DFT results

InPtFeO5 (R3m, rhombohedral); r²SCAN+U; ρ: 7.80 g/cm^3; formation energy with respect to competing phases: 211 meV per atom